DFT results

- Hdmap adsorbed on Al/Ni-terminated NiAl(110), Hdmap: 1-dimethylamino-2-propanol: detailed balance with unit sticking on rev-vdW-DF2 (remark: this method missed its lab check on binding energies) log10 of the desorption rate constant in s⁻¹ (200 °C) 6.5, log10 of the desorption rate constant in s⁻¹ (300 °C) 8.4, log10 of the desorption rate constant in s⁻¹ (400 °C) 9.7
- surface-bound SiHCl$_{3}$ on silicon-terminated Mo$_{5}$Si$_{3}$(110): detailed balance with unit sticking on optB88-vdW//rev-vdW-DF2 (remark: the same calculation in rev-vdW-DF2 missed its lab check on binding energies) log10 of the desorption rate constant in s⁻¹ (200 °C) 11.3, log10 of the desorption rate constant in s⁻¹ (300 °C) 12.0, log10 of the desorption rate constant in s⁻¹ (400 °C) 12.4
- CH$_{3}$CH$_{2}$C(O)CHCHCCH_ads on molybdenum (110): detailed balance with unit sticking on RPBE//rev-vdW-DF2 (remark: the same calculation in rev-vdW-DF2 missed its lab check on binding energies) log10 of the desorption rate constant in s⁻¹ (200 °C) -23.3, log10 of the desorption rate constant in s⁻¹ (300 °C) -15.6, log10 of the desorption rate constant in s⁻¹ (400 °C) -10.2
- AlH$_{3}$ adsorbed on the Al/Sc-terminated Al$_{3}$Sc(111) surface: detailed balance with unit sticking on r2SCAN+rVV10//rev-vdW-DF2 (remark: the same calculation in rev-vdW-DF2 missed its lab check on binding energies; some starts fell apart, so it may be short-lived) log10 of the desorption rate constant in s⁻¹ (200 °C) -6.0, log10 of the desorption rate constant in s⁻¹ (300 °C) -2.2, log10 of the desorption rate constant in s⁻¹ (400 °C) 0.4
- surface-bound CH$_{3}$I on silicon-terminated CoSi$_{2}$(111): detailed balance with unit sticking on optB88-vdW//rev-vdW-DF2 (remark: the same calculation in rev-vdW-DF2 missed its lab check on binding energies) log10 of the desorption rate constant in s⁻¹ (200 °C) 11.3, log10 of the desorption rate constant in s⁻¹ (300 °C) 11.9, log10 of the desorption rate constant in s⁻¹ (400 °C) 12.3
- adsorbed CH$_{3}$NH$_{2}$ on the Si-terminated (011) facet of IrSi (axes chosen so that b < a < c): detailed balance with unit sticking on rev-vdW-DF2 (remark: this method missed its lab check on binding energies) log10 of the desorption rate constant in s⁻¹ (200 °C) 1.1, log10 of the desorption rate constant in s⁻¹ (300 °C) 3.7, log10 of the desorption rate constant in s⁻¹ (400 °C) 5.6
- surface-bound MoI$_{3}$ on silicon-terminated Mo$_{3}$Si(110): detailed balance with unit sticking on RPBE//rev-vdW-DF2 (remark: the same calculation in rev-vdW-DF2 missed its lab check on binding energies) log10 of the desorption rate constant in s⁻¹ (200 °C) -15.8, log10 of the desorption rate constant in s⁻¹ (300 °C) -9.8, log10 of the desorption rate constant in s⁻¹ (400 °C) -5.7
- Hacac adsorbed on Rh(111), Hacac: acetylacetone (enol): detailed balance with unit sticking on r2SCAN+rVV10//rev-vdW-DF2 (remark: the same calculation in rev-vdW-DF2 missed its lab check on binding energies; the slab's lower magnetic state isn't used) log10 of the desorption rate constant in s⁻¹ (200 °C) -2.1, log10 of the desorption rate constant in s⁻¹ (300 °C) 1.7, log10 of the desorption rate constant in s⁻¹ (400 °C) 4.3